gallium nitride (GaN), pair made of an iron dopant on a gallium site and a boron dopant on a gallium site, charge +1, spin 3, about C1 symmetry, nucleus: N with 3 Ga at 1.93 Å, 3.83 Å from the atom with the most spin; PBEsol on HSE06 geometries (remark: a state with opposed spins is lower; not HSE06's ground state); isotropic part of the nitrogen-14 hyperfine tensor 3.40 MHz; dipolar hyperfine coupling T of ¹⁴N (A∥ = A_iso + 2T) 4.72 MHz; ¹⁴N NQCC 2.89 MHz; Voronoi spin population of the atom 0.621 electrons
aluminum nitride (AlN), pair made of a native nitrogen interstitial and a scandium dopant on an aluminum site, charge 0, spin 1/2, about Cs symmetry, nucleus: N with 1 N at 1.34 Å, 2 Al at 1.81 to 2.03 Å and 1 Sc at 2.08 Å, part of the defect and with the most spin, mean of 2 alike; HSE06; isotropic part of the nitrogen-14 hyperfine tensor 16.9 MHz; dipolar hyperfine coupling T of ¹⁴N (A∥ = A_iso + 2T) 22.0 MHz; ¹⁴N NQCC -4.15 MHz; η_EFG 0.30; Voronoi spin population of the atom 0.406 electrons; s-orbital spin population in the atom's PAW sphere 0.011 electrons